First-principles data

Calculations on a 1.05 µm layer of doped (1 × 10¹⁵/cm³) Al3GaAs3P with diode avalanche simulation with ionisation coefficients from HSE06-matched PBE bands and PBE phonons yield a breakdown voltage of 52.1 V.
Calculations on 10^20.5 cm⁻³ Al-doped 4H-SiC from growth at 2200 °C and anion share 1 with VASP (PBEsol) yield a log10 of the holes per cm³ of 20.50, a log10 of the solubility per cm³ of 20.70 and a supersaturation of -0.202 eV.
Calculations on CdAs2O6 (P-31m) with DFT (r2SCAN) yield a formation energy of -1.4 eV/atom.
Calculations on NaBa2MoO6 (Fm-3m) with r2SCAN+U yield a density of 5.58 g/cm³, an energy above competing phases of 83 meV/atom and a states at Fermi level of 0.54 per eV per atom.